Computed values

r2SCAN+U+rVV10 gives Rb2VI5Br (Fmm2) a ΔHf of -1.05 eV atom⁻¹. r2SCAN+rVV10 predicts that C24H8O6 (P21/c) has a ΔHf of -0.25 eV atom⁻¹.